{"formula": "hydroxyl-terminated monoclinic HfO2(-111) with 2.3 terminal and 2.3 bridged OH per nm²", "case": "band of the umbrella of CH3 bonded to Si (2 modes per cell) at the reacting site after the step O-H* + SiMe2(NMe2)2 → O-SiMe2(NMe2)* + HNMe2, supercell cross-section 1.3 nm²", "xc": "PBEsol", "remark": "such values missed their lab check in r2SCAN+rVV10; the product may have lower forms", "harmonic wavenumber (intensity-weighted mean) [cm-1]": 1201}
{"formula": "diamond cubic silicon", "case": "indium–copper defect pair (In(Si)–Cu(i)), charge 0, atom: Si with 3 Si at 2.33 to 2.36 Å, 1 Cu at 2.41 Å and 1 In at 2.60 Å, 2.4 Å from the defect", "xc": "r2SCAN ΔSCF", "remark": "such values missed their lab check; one k-point can split like atoms by about 0.3 eV; the frozen core may make Si's shifts 10 to 20% too large", "core-level Si 2p binding-energy shift (relative to the perfect crystal) [eV]": -0.29, "initial-state part of the Si 2p shift (relative to the perfect crystal) [eV]": -0.20, "final-state (screening) part of the Si 2p shift (relative to the perfect crystal) [eV]": -0.09}